First-principles data

Crystal	Symmetry	Functional	Result
AlMgSrBa	F4̄3m	r2SCAN meta-GGA	real part of the dielectric function at 633 nm -4.6; dielectric loss factor ε″ at 633 nm wavelength 21
NaSi₂N₃	Cmc2₁	r2SCAN meta-GGA	closest Si–N contact distance 1.68 Å; closest Na–N contact distance 2.40 Å
AlSrSb₂	C2/c	r²SCAN+rVV10	closest Al–Sb contact distance 2.61 Å; closest Sr–Sb contact distance 3.16 Å
Pt₄IrSc₅	P4/mmm	r2SCAN meta-GGA	magnetic polarization J 0.007 T; electron spin polarisation at εF 5 %
KTP-type KGaPO₄F	-	r2SCAN meta-GGA	volume per atom 13.1 Å³ per atom
Cr₂Eu₅O₁₂	C2/m	r2SCAN meta-GGA	formation energy per atom -2.82 eV/atom
PdTi₁₁P₈	Pbam	r2SCAN meta-GGA	mean Ti Bader volume 10.4 Å3; mean Pd Bader volume 17.7 Å3; mean P Bader volume 21.1 Å3
Re₂NS₂Cl₁₁	C2/c	r²SCAN+rVV10	Curie–Weiss temperature -286 K